DFT results

Formula & Space group & Functional & Mean electronic permittivity & Mean static permittivity & Mean polar phonon [meV] & Mean phonon [meV] \\
\hline
triclinic InSe3 & P1, #1 & DFT-r2SCAN & 8.10 & 12.0 & 14 & 16 \\